Compound & Case & Theory & Remark & C_Q (e²qQ/h) of ¹⁷O [MHz] \\
\hline
amorphous InGaZnO4 of low density (5.53 g/cm³) & O atom (bonded to 1 In, 1 Ga and 2 Zn; 3.06 Å from the defect) at an O vacancy (charge 0; the missing O was bonded to 2 In and 1 Ga; nearest metals In at 1.9 Å, In at 2.0 Å, Ga at 2.9 Å, Zn at 3.9 Å and Zn at 4.0 Å) & HSE06 on r2SCAN geometries & such values missed their lab check; a learned potential made the glass & 1.65 \\